According to r²SCAN, InFeAsO (P4/nmm) has an atomic volume of 16 A^3/atom. According to r²SCAN, the (112̄2) surface plane of manganese monogermanide (P6₃/mmc) has a surface energy of 1.3 J/m2. According to r²SCAN, BaSnRuO5 (R3m) has a D_calc of 7.10 g cm⁻³ and an energy relative to competing phases of 58 meV/atom. According to r2SCAN+U+rVV10, VAsO₄F (Cm) has an atomic volume of 15 A^3/atom. According to r2SCAN+rVV10, CrMn₂SbS₆ (Cm) (remark: the magnetic order is undecided) has a maximum magnetic moment on an individual atom of 4.22 μ_B, a magnetisation μ0M of 0.63 T, an unsigned degree of spin polarisation at EF of 100 % and a min(E_non-FM) − EFM of 3 meV per magnetic atom. At the HSE06+D3 level, B3 magnesium telluride shows a magnetic moment per atom of 0.0 μB/atom. According to r²SCAN, the (022̄1) surface plane of NiMn₃Sc₂ (R3̄m) has a surface energy of 1.7 J/m2. At the r2SCAN+U level, Co₃KO₄ (P3₁21) shows a formation energy from the elements of -1.3 eV per atom. According to r²SCAN, PtCs₂H₆ (Fm3̄m) has a D_calc of 4.29 g cm⁻³, an energy relative to competing phases of -97 meV/atom and a cohesive energy of 2.82 eV per atom. Experimentally, HgTe (F-43m) has an ionisation energy of 5.5 eV (photoelectric threshold). According to r2SCAN+rVV10, the (101̄2) surface plane of mercuric telluride (P3̄m1) has a VBM depth below vacuum of 5.2 eV. At the r2SCAN+rVV10 level, SiAs₂S₅ (P2₁2₁2₁) shows a formation energy from the elements of -0.4 eV per atom. According to r2SCAN+U, BeZnCu₃O₅ (Pmna) has a stabilization energy of the best altermagnetic state over the best non-altermagnetic state of -7.1 meV per magnetic atom. At the HSE06 level, WAg₄O₅ (C2/m) shows a computed band-gap energy of 2.5 eV. At the r²SCAN level, CrV₃Zr₄As₄ (Pmmm) shows a D_calc of 7.14 g cm⁻³, an energy relative to competing phases of 31 meV/atom, a cohesive energy of 5.24 eV per atom and a DOS at EF of 0.50 per eV per atom. According to r²SCAN, diruthenium phosphide (Fm3̄m) has a magnetic moment per atom of 0.0 μB/atom. According to r²SCAN, LaSi₂N₃ (Pnma) (NM calculation) has a computed band-gap energy of 2.0 eV. According to r2SCAN+rVV10, Al2SnO5 (Pnna) has a D_calc of 5.33 g cm⁻³, an energy relative to competing phases of 157 meV/atom and a cohesive energy of 5.83 eV per atom. According to r²SCAN, B20 TcSi has a K0 of 242 GPa. At the r2SCAN+U level, V₂LaKO₆ (C2) shows a magnetic moment per atom of 0.0 μB/atom. At the r²SCAN level, Ga₃CuO₆ (Cm) shows an atomic volume of 10 A^3/atom. At the r2SCAN+rVV10 level, Cu₅O₄F (P1) shows a maximum magnetic moment on an individual atom of 0.63 μ_B, a magnetisation μ0M of 0.00 T and a min(E_non-FM) − EFM of -48 meV per magnetic atom. According to r2SCAN+rVV10, magnesium metavanadate (Cmce) has a D_calc of 3.24 g cm⁻³, an energy relative to competing phases of 32 meV/atom and a cohesive energy of 5.86 eV per atom. At the r²SCAN level, ZnCuSrF₇ (P2₁/m) shows a D_calc of 4.60 g cm⁻³, an energy relative to competing phases of -17 meV/atom and a cohesive energy of 4.06 eV per atom. At the r²SCAN level, Os₄NiTaSc₂B₂ (P4/mbm) shows a magnetic moment per atom of 0.0 μB/atom.